Computed values

Formula, Space group, Case, Method, Remark, Result
Mo, Im-3m, "Ru_Mo + H_i defect complex, 108-site supercell", r2SCAN meta-GGA, not checked against measurements, maximum binding energy among the configurations examined (attraction positive) 0.107 eV
Ru, P63/mmc, "C-S pair (interstitial C and S on Ru's site), 96-site supercell, 1.77 Å apart, sharing no host neighbours, C beside 4 Ru", RPBE on rescaled r²SCAN geometries, "not checked against measurements; the interaction reaches far, so further shells and periodic images may matter", pair binding energy (positive when binding is favorable) 0.460 eV